Simulation summary

Crystal & Symmetry & System & Method & Result \\
\hline
Ti$_{2}$Ru$_{4}$Ni$_{2}$B & I4/mmm & - & HSE06 & density of states within about 0.2 eV of the Fermi level 0.331 states/eV per atom \\
TiCr2Pd9 & P4/mmm & - & optPBE-vdW & calculated band gap 0.00 eV \\
Co$_{3}$Pd & Pmmn & - & EAM (force field) & shear modulus (Hill average) 53.97 GPa; Young's modulus (Hill average) 147.1 GPa; Poisson's ratio (Hill average) 0.363; longitudinal speed of sound in a polycrystal 5.093 km/s; transverse speed of sound in a polycrystal 2.363 km/s; elastic Debye temperature 344.5 K \\
Al4NP2Sb & Pm & on the lattice of Ga4NP2Sb & HSE06 & density of states within about 0.2 eV of the Fermi level 0.074 states/eV per atom \\